PBEsol predicts that a freestanding sheet of InSbTe3 (isotropic in-plane strain of -0.75%) has an energy relative to the unstrained cell of 0.995 meV/atom and a mean in-plane stress, positive in tension of -0.581 N/m.